Calculated properties

| Compound | Space group | Method | Computed VBM–CBM gap [eV] |
|---|---|---|---|
| LuCuO2 | R-3m | DD-r2SCANH with spin-orbit coupling | 4.50 |
| Be3SiAs2Te2 | Pmma | HSE06 | 0.96 |
| Pb3MgSe2S2 | I4/mmm | r2SCAN+rVV10 | 0.53 |
| Cs3AsTe3 | P213 | r2SCAN | 1.75 |